[r2SCAN+rVV10] AsP3 in Pm: elastic constant (C11) = 156 GPa, elastic constant (C12) = 22.1 GPa, elastic constant (C13) = -12.1 GPa, elastic constant (C22) = 166 GPa, elastic constant (C23) = 74.4 GPa, elastic constant (C33) = 84.2 GPa
[r2SCAN+rVV10] Ba2RuZnN in P4/mmm: colour CIELAB (L*) = 80, colour CIELAB (a*) = -2, colour CIELAB (b*) = 9, colour CIELAB (C*) = 10